Simulation summary

We ran DFT-PBEsol on HfRh<sub>2</sub>Zn (Pmmm, no. 47) and found that its shear modulus (Hill average) is 49.75 GPa, its Young's modulus (Hill average) is 137.7 GPa and its Poisson's ratio (Hill average) is 0.384.
When CdSnGeZnSe<sub>4</sub> (Pm, no. 6) is calculated with MACE-MPA-0 (machine-learned potential), the shear modulus (Hill average) is 12.43 GPa, the Young's modulus (Hill average) is 31.81 GPa, the Poisson's ratio (Hill average) is 0.279, the longitudinal speed of sound in a polycrystal is 2.809 km/s, the transverse speed of sound in a polycrystal is 1.555 km/s and the elastic Debye temperature is 170.6 K.
We ran SevenNet-l3i5 (machine-learned potential) on Ba<sub>5</sub>CaGa<sub>2</sub>O<sub>2</sub> (I4/mmm, no. 139) and found that its shear modulus (Hill average) is 15.20 GPa, its Young's modulus (Hill average) is 39.22 GPa, its highest zone-centre vibration of the computed cell is 264.6 cm⁻¹, its Poisson's ratio (Hill average) is 0.290, its longitudinal speed of sound in a polycrystal is 3.302 km/s and its transverse speed of sound in a polycrystal is 1.795 km/s.
We ran EAM (force field) on PtAl4 (R-3m) (remark: doubtful: it relaxed to a cell whose proportions differ from the given one's by over 8%) and found that its shear modulus (Hill average) is 38.41 GPa, its Young's modulus (Hill average) is 102.3 GPa, its elastic constant C11 is 184.7 GPa, its elastic constant C12 is 94.10 GPa, its elastic constant C13 is 70.81 GPa and its elastic constant C33 is 111.4 GPa.